With r²SCAN, we obtain for Nb₃VRu [C2/m, no. 12] an optical absorption per unit volume of a small spherical particle in water between 400 and 700 nm of 10 μm²/μm³ and an optical absorption per unit volume of a small spherical particle in water between 700 and 1350 nm of 3.3 μm²/μm³.
With r²SCAN, we obtain for HfGa₃ [I4/mmm, no. 139] an optical absorption per unit volume of a small spherical particle in water between 400 and 700 nm of 8.1 μm²/μm³ and an optical absorption per unit volume of a small spherical particle in water between 700 and 1350 nm of 3.9 μm²/μm³.
With r²SCAN, we obtain for ZrAuZn₂ [F4̄3m, no. 216] an optical absorption per unit volume of a small spherical particle in water between 400 and 700 nm of 13 μm²/μm³ and an optical absorption per unit volume of a small spherical particle in water between 700 and 1350 nm of 5.1 μm²/μm³.
Calculations on Ba₂Au₄Ge₃As [P4̄m2, no. 115] with r²SCAN yield an optical absorption per unit volume of a small spherical particle in water between 400 and 700 nm of 21 μm²/μm³ and an optical absorption per unit volume of a small spherical particle in water between 700 and 1350 nm of 6.8 μm²/μm³.
With r²SCAN, we obtain for MgAlGe [Pnma] an optical absorption per unit volume of a small spherical particle in water between 400 and 700 nm of 7.9 μm²/μm³ and an optical absorption per unit volume of a small spherical particle in water between 700 and 1350 nm of 4.1 μm²/μm³.
With r²SCAN, we obtain for La3Rh2Au4 [C2/m] an optical absorption per unit volume of a small spherical particle in water between 400 and 700 nm of 19 μm²/μm³ and an optical absorption per unit volume of a small spherical particle in water between 700 and 1350 nm of 5.7 μm²/μm³.
Calculations on Zr₂GaSi [P2₁/m, no. 11] with r²SCAN yield an optical absorption per unit volume of a small spherical particle in water between 400 and 700 nm of 13 μm²/μm³ and an optical absorption per unit volume of a small spherical particle in water between 700 and 1350 nm of 5.9 μm²/μm³.
With r²SCAN, we obtain for Ni₃Sn₂Se₂ [R3̄m, no. 166] an optical absorption per unit volume of a small spherical particle in water between 400 and 700 nm of 14 μm²/μm³ and an optical absorption per unit volume of a small spherical particle in water between 700 and 1350 nm of 5.4 μm²/μm³.
With r²SCAN, we obtain for LaRuZn2 [C2/c] an optical absorption per unit volume of a small spherical particle in water between 400 and 700 nm of 14 μm²/μm³ and an optical absorption per unit volume of a small spherical particle in water between 700 and 1350 nm of 3.7 μm²/μm³.
With r²SCAN, we obtain for CsPb(CO₃)₂ [C2/c, no. 15] an optical absorption per unit volume of a small spherical particle in water between 400 and 700 nm of 12 μm²/μm³ and an optical absorption per unit volume of a small spherical particle in water between 700 and 1350 nm of 18 μm²/μm³.
Calculations on HfNi5P2 [Immm] with r²SCAN yield an optical absorption per unit volume of a small spherical particle in water between 400 and 700 nm of 18 μm²/μm³ and an optical absorption per unit volume of a small spherical particle in water between 700 and 1350 nm of 6.1 μm²/μm³.
Calculations on YRh₄B [P6/mmm, no. 191] with r²SCAN yield an optical absorption per unit volume of a small spherical particle in water between 400 and 700 nm of 12 μm²/μm³ and an optical absorption per unit volume of a small spherical particle in water between 700 and 1350 nm of 4.1 μm²/μm³.
Calculations on LaNiIn [Pnma, no. 62] with r²SCAN yield an optical absorption per unit volume of a small spherical particle in water between 400 and 700 nm of 14 μm²/μm³ and an optical absorption per unit volume of a small spherical particle in water between 700 and 1350 nm of 4.6 μm²/μm³.
With r²SCAN, we obtain for TiTaSi₂Sb₂ [P4mm, no. 99] an optical absorption per unit volume of a small spherical particle in water between 400 and 700 nm of 7.1 μm²/μm³ and an optical absorption per unit volume of a small spherical particle in water between 700 and 1350 nm of 3.9 μm²/μm³.
With r²SCAN, we obtain for Sc₂SiSb [Cmcm, no. 63] an optical absorption per unit volume of a small spherical particle in water between 400 and 700 nm of 14 μm²/μm³ and an optical absorption per unit volume of a small spherical particle in water between 700 and 1350 nm of 6.0 μm²/μm³.
Calculations on Ag3Al7 [P-1] with r²SCAN yield an optical absorption per unit volume of a small spherical particle in water between 400 and 700 nm of 6.9 μm²/μm³ and an optical absorption per unit volume of a small spherical particle in water between 700 and 1350 nm of 1.8 μm²/μm³.
With r²SCAN+rVV10, we obtain for LaCu₂Sb₂O₄Se₂ [I4/mmm, no. 139] an optical absorption per unit volume of a small spherical particle in water between 400 and 700 nm of 9.0 μm²/μm³ and an optical absorption per unit volume of a small spherical particle in water between 700 and 1350 nm of 9.8 μm²/μm³.
Calculations on Cu₂PdGeS₄ [I4̄2m, no. 121] with r²SCAN yield an optical absorption per unit volume of a small spherical particle in water between 400 and 700 nm of 13 μm²/μm³ and an optical absorption per unit volume of a small spherical particle in water between 700 and 1350 nm of 18 μm²/μm³.
Calculations on Y₂Cu₂Zn₁₅ [R3̄m, no. 166] with r²SCAN yield an optical absorption per unit volume of a small spherical particle in water between 400 and 700 nm of 13 μm²/μm³ and an optical absorption per unit volume of a small spherical particle in water between 700 and 1350 nm of 4.7 μm²/μm³.
Calculations on Sr2MgPd2 [Fdd2] with r²SCAN yield an optical absorption per unit volume of a small spherical particle in water between 400 and 700 nm of 36 μm²/μm³ and an optical absorption per unit volume of a small spherical particle in water between 700 and 1350 nm of 5.8 μm²/μm³.
With r²SCAN+rVV10, we obtain for TiIrTe₄ [P2/m, no. 10] an optical absorption per unit volume of a small spherical particle in water between 400 and 700 nm of 13 μm²/μm³ and an optical absorption per unit volume of a small spherical particle in water between 700 and 1350 nm of 4.9 μm²/μm³.
With r²SCAN, we obtain for BaIr₂Al₃ [Cmcm, no. 63] an optical absorption per unit volume of a small spherical particle in water between 400 and 700 nm of 21 μm²/μm³ and an optical absorption per unit volume of a small spherical particle in water between 700 and 1350 nm of 7.2 μm²/μm³.
Calculations on V2Si [Pnma] with r²SCAN yield an optical absorption per unit volume of a small spherical particle in water between 400 and 700 nm of 11 μm²/μm³ and an optical absorption per unit volume of a small spherical particle in water between 700 and 1350 nm of 4.2 μm²/μm³.
With r²SCAN, we obtain for V₂Ru₃Pd₃ [Pmmm, no. 47] an optical absorption per unit volume of a small spherical particle in water between 400 and 700 nm of 6.5 μm²/μm³ and an optical absorption per unit volume of a small spherical particle in water between 700 and 1350 nm of 2.1 μm²/μm³.